DFT results

We ran r2SCAN+U on LiMn2AsO6 [R3] (element: Li) and found that its mean binding energy of lithium in the compound is 4.08 eV per atom, its mean deinsertion voltage from the starting composition to the Li-free host is 4.08 V, its ΔV/V<sub>0</sub> on Li insertion (V<sub>0</sub> = volume of the Li-free host) is 5.3 %, its energy above competing phases after complete Li removal is 78 meV/atom and its voltage averaged over the extraction of all lithium is 4.08 V.
We ran r2SCAN+U on LiMnF<sub>4</sub> [P2<sub>1</sub>/c] (element: Li) and found that its mean binding energy of lithium in the compound is 5.79 eV per atom, its mean deinsertion voltage from the starting composition to the Li-free host is 5.79 V, its ΔV/V<sub>0</sub> on Li insertion (V<sub>0</sub> = volume of the Li-free host) is 11.9 %, its energy above competing phases after complete Li removal is 43 meV/atom and its energy per unit mass of cathode active material vs. Li is 1125 Wh/kg.
When Li<sub>2</sub>V(PO<sub>4</sub>)F<sub>2</sub> [Pc] (element: Li) is calculated with r2SCAN+U, the mean binding energy of lithium in the compound is 4.22 eV per atom, the mean deinsertion voltage from the starting composition to the Li-free host is 4.22 V, the ΔV/V<sub>0</sub> on Li insertion (V<sub>0</sub> = volume of the Li-free host) is 4.2 %, the energy above competing phases after complete Li removal is 86 meV/atom and the energy per unit mass of cathode active material vs. Li is 1144 Wh/kg.